Computed values

Pt2CuAl [Pmmm] by DFT-PBEsol (remark: without LO-TO splitting) -> highest-frequency Γ mode without LO–TO splitting 300 cm^-1
OsSi4P4 [P1], +1.5% uniaxial strain along [010] by PET-OMat-S+D3(BJ) (machine-learned potential) -> cell volume per atom 16.7 Å3/atom